Simulation summary

Task: estimate the rVV10 result for BaSrIr₂O₆ [P3m1, no. 156] (remark: doubtful: the cell and its end members may not have kept one structure).
Answer: energy of mixing from BaIrO3 and SrIrO3 in the P63mc structure 6.283 meV/atom